Computed values

cochromite (cobalt chromite); r2SCAN+U; minimum swap energy ΔE_swap over pairs of unlike atoms: 2.22 eV